Calculated properties

According to transition-state theory on HSE06-D3(BJ)//r2SCAN+rVV10, the reaction GeCl4(g) → GeCl3* + Cl* (dissociative adsorption) at the two atoms of the upper terrace's last dimer (bare Si and bare Si) on otherwise hydrogen-terminated Si(001) 2x1 surface with rebonded SB-type steps (surface supercell of 4.73 nm²) (remark: r2SCAN+rVV10 missed its lab check on barriers) has a log10 of the rate in s⁻¹ per unoccupied site for gas-phase reactant at 1 Torr crossing the barrier at 400 °C of 3.6, a log10 of the rate in s⁻¹ per unoccupied site for gas-phase reactant at 1 Torr crossing the barrier at 600 °C of 3.2, a log10 of the rate in s⁻¹ per unoccupied site for gas-phase reactant at 1 Torr crossing the barrier at 800 °C of 3.0, a log10 of the rate in s⁻¹ per unoccupied site for gas-phase reactant at 1 Torr crossing the barrier at 1000 °C of 2.9, a log10 k$_{ads}$→TS (k in s⁻¹) at 400 °C of 10.9 and a log10 k$_{ads}$→TS (k in s⁻¹) at 600 °C of 11.2.
According to transition-state theory on HSE06-D3(BJ)//r2SCAN+rVV10 with a CCSD(T) cluster correction, the reaction O-SiH3* + MeOH → O-SiH2(OMe)* + H2 (co-reactant's ligand exchange; following O-H* + SiH3(NiPr2) → O-SiH3* + HNiPr2; the grafted Si is bonded to one O of the surface) on (101) face of α-cristobalite (SiO$_2$) bearing 4.9 single silanols (≡Si–OH) per square nanometre (simulation cell of area 1.63 nm²) (remark: r2SCAN+rVV10 missed its lab check on barriers; a higher saddle may lie on the way) has a log10 of the gas-surface reaction rate per available site (s⁻¹) at a reactant partial pressure of 1 Torr and 100 °C of -12.2, a log10 of the gas-surface reaction rate per available site (s⁻¹) at a reactant partial pressure of 1 Torr and 200 °C of -9.7, a log10 of the gas-surface reaction rate per available site (s⁻¹) at a reactant partial pressure of 1 Torr and 300 °C of -8.1, a log10 of the gas-surface reaction rate per available site (s⁻¹) at a reactant partial pressure of 1 Torr and 400 °C of -7.0, a log10 surface reaction rate constant (s⁻¹, from the adsorbed state, 100 °C) of -10.5 and a log10 surface reaction rate constant (s⁻¹, from the adsorbed state, 200 °C) of -6.1.
At the transition-state theory on RPBE//r2SCAN+rVV10 level, the etch step (*GeH)(*Si)2Si(OH) + H2O(g) → (*Si)2Si(OH)2 + *GeH2 (H2O breaking the Si-Ge dimer bond) on Si$_{0.5}$Ge$_{0.5}$(100) terminated by Si(OH)–Ge(H) dimers, on alternate sides of the row (before the step the site Si has bonds of 1.66 (to O), 2.35 and 2.37 (to Si) and 2.47 Å (to Ge), 1.22 nm² slab cell) (remark: r2SCAN+rVV10 missed its lab check on barriers; one random arrangement of the alloy) shows a base-10 logarithm of the forward rate per unoccupied site in s⁻¹, from the gas at 1 Torr, 25 °C of -19.2, a base-10 logarithm of the forward rate per unoccupied site in s⁻¹, from the gas at 1 Torr, 250 °C of -10.0, a base-10 logarithm of the forward rate per unoccupied site in s⁻¹, from the gas at 1 Torr, 600 °C of -5.0 and a log10 k$_{ads}$→TS (s⁻¹) at 25 °C, adsorbed state as reactant of -11.2.
At the transition-state theory on HSE06-D3(BJ)//r2SCAN+rVV10 level, the etch step (*Ge)2(*GeH)Ge(OH) + H2O(g) → (*Ge)(*GeH)Ge(OH)2 + *GeH (H2O breaking the Ge-Ge back bond) on OH/H-terminated Ge(100)-(2×1) (one of each per dimer, all OH on one side of the row) (the Ge atom with initial neighbours O 1.80 Å, Ge 2.44 Å, Ge 2.45 Å, Ge 2.52 Å, cleaving its 2.45 Å bond, 1.28 nm² slab cell) (remark: r2SCAN+rVV10 missed its lab check on barriers) shows a log10 of the forward rate per vacant site (s⁻¹) from the gas at a reactant partial pressure of 1 Torr and 25 °C of -16.2, a log10 of the forward rate per vacant site (s⁻¹) from the gas at a reactant partial pressure of 1 Torr and 250 °C of -8.3, a log10 of the forward rate per vacant site (s⁻¹) from the gas at a reactant partial pressure of 1 Torr and 600 °C of -4.0, a log10 of the elementary-step rate constant in s⁻¹ from the adsorbed state at T = 25 °C of -16.0, a log10 of the elementary-step rate constant in s⁻¹ from the adsorbed state at T = 250 °C of -3.9 and a log10 of the elementary-step rate constant in s⁻¹ from the adsorbed state at T = 600 °C of 2.6.
At the transition-state theory on HSE06-D3(BJ)//r2SCAN+rVV10 with a CCSD(T) cluster correction level, the etch step (*N)2(*NH)Si(OCH3) + H2O(g) → (*N)2(*NH)Si(OH) + CH3OH(g) (H2O replacing OCH3) on β-Si3N4(0001) with 6.0 NH2 and 6.0 NH per nm² (1.50 nm² cell) (remark: r2SCAN+rVV10 missed its lab check on barriers; a lower path may exist) shows a log10 of the forward rate per vacant site (s⁻¹) from the gas at a reactant partial pressure of 1 Torr and 25 °C of -36.1, a log10 of the forward rate per vacant site (s⁻¹) from the gas at a reactant partial pressure of 1 Torr and 250 °C of -19.9, a log10 of the forward rate per vacant site (s⁻¹) from the gas at a reactant partial pressure of 1 Torr and 600 °C of -11.2, a log10 of the elementary-step rate constant in s⁻¹ from the adsorbed state at T = 25 °C of -32.5, a log10 of the elementary-step rate constant in s⁻¹ from the adsorbed state at T = 250 °C of -13.4 and a log10 of the elementary-step rate constant in s⁻¹ from the adsorbed state at T = 600 °C of -3.3.